compound, symmetry, case, method, electron work function [eV]
Fe2CoRhPd, I4mm, (110) surface, r2SCAN, 4.73
BaSrPd4Si4, P4/mmm, (103) surface, r2SCAN, 3.47
Mo2P (dimolybdenum phosphide), Pnma, (111) surface, r2SCAN, 3.81
NbAlN2, P63mc, (10-10) surface, r2SCAN, 3.16